Computed values

r2SCAN+rVV10 predicts that hexagonal ZnTe (P6₃mc) has a 298 K rms displacement ⟨u_c²⟩^(1/2) of zinc atoms of 0.124 Å, a root mean square atomic displacement (Zn, ⊥ c, 298 K) of 0.125 Å, a 298 K rms displacement ⟨u_c²⟩^(1/2) of tellurium atoms of 0.106 Å and a root mean square atomic displacement (Te, ⊥ c, 298 K) of 0.109 Å.

DFT (r2SCAN) predicts that Rb2CdP2O7 (P21/c) has a P a-axis RMS displacement at 298 K of 0.098 Å, a root mean square displacement (RMSD) of P along the crystallographic b axis at 298 K of 0.109 Å, a 298 K rms displacement ⟨u_c²⟩^(1/2) of phosphorus atoms of 0.109 Å, an O a-axis RMS displacement at 298 K of 0.140 Å, a root mean square displacement (RMSD) of O along the crystallographic b axis at 298 K of 0.146 Å and a 298 K rms displacement ⟨u_c²⟩^(1/2) of oxygen atoms of 0.130 Å.

r2SCAN+rVV10 predicts that tetragonal K₂MgSnTe₄ (I-42m) has a 298 K rms displacement ⟨u_c²⟩^(1/2) of potassium atoms of 0.148 Å, a root mean square atomic displacement (K, ⊥ c, 298 K) of 0.163 Å, a 298 K rms displacement ⟨u_c²⟩^(1/2) of magnesium atoms of 0.117 Å, a root mean square atomic displacement (Mg, ⊥ c, 298 K) of 0.152 Å, a 298 K rms displacement ⟨u_c²⟩^(1/2) of tin atoms of 0.106 Å and a root mean square atomic displacement (Sn, ⊥ c, 298 K) of 0.125 Å.

r2SCAN+rVV10 gives orthorhombic (NH₄)₂C₂O₄·H₂O (P2₁2₁2) a C a-axis RMS displacement at 298 K of 0.107 Å, a root mean square displacement (RMSD) of C along the crystallographic b axis at 298 K of 0.122 Å, a 298 K rms displacement ⟨u_c²⟩^(1/2) of carbon atoms of 0.141 Å, a H a-axis RMS displacement at 298 K of 0.178 Å, a root mean square displacement (RMSD) of H along the crystallographic b axis at 298 K of 0.180 Å and a 298 K rms displacement ⟨u_c²⟩^(1/2) of hydrogen atoms of 0.191 Å.